Within rMS-RPBEl, tetragonal CoHf$_{2}$N$_{2}$(001) surface in I4/mmm (17.4 Å thick layer) is found to have a theoretical band gap of 0.00 eV.
Within r2SCAN, the (001) surface of Hf2TiC2 in C2/m (11.7 Å film) is found to have a theoretical band gap of 0.00 eV.